Simulation summary

* Ti5Fe4Ga (P4/mmm), (101) surface, 5.7 Å film: DFT-LDA (remark: doubtful: it includes the strain energy of another functional's geometry) specific surface energy 2.92 J m-2
* Zr₃N (No. 163): DFT (PBEsol) N(E) within ~0.4 eV of EF 0.831 states/eV per atom
* Y₂C₃N₆ (No. 2), substitutional Cr on the Y site, site fraction 1/6: GW (G0W0 from r2SCAN) theoretical largest energy gap near the Fermi level 3.025 eV, theoretical highest occupied to lowest unoccupied eigenvalue gap 3.025 eV
* SnGe₅S₆, freestanding sheet: DFT (PBEsol) (remark: doubtful) electron affinity 3.43 eV